Computed values

According to DFT (r2SCAN), Ge 3d core-level photoemission in CdCu2GeSe2S2 in C2 (reference: germanium, in space group 227) has an electron binding energy with the valence band edge Ev taken as zero of 30.44 eV, a BE shift of 1.08 eV, an initial-state core-level shift of 1.02 eV and a final-state screening contribution to the chemical shift of 0.06 eV.
At the DFT (r2SCAN) level, Zr 3d core-level photoemission in orthorhombic Zr3N4 (reference: zirconium, in space group 194) shows an electron binding energy with the valence band edge Ev taken as zero of 179.63 eV, a BE shift of 0.83 eV, an initial-state core-level shift of -0.49 eV and a final-state screening contribution to the chemical shift of 1.32 eV.
According to DFT (r2SCAN), Sn 3d core-level photoemission in SnCdCu2Te4 in I-42m (reference: white tin, in space group 141) has an electron binding energy with the valence band edge Ev taken as zero of 486.00 eV, a BE shift of 1.10 eV, an initial-state core-level shift of 0.72 eV and a final-state screening contribution to the chemical shift of 0.38 eV.
At the r²SCAN+U level, Ca 2p3/2 core-level photoemission in MoCa6O8 in I4/mmm shows an electron binding energy with the valence band edge Ev taken as zero of 347.19 eV.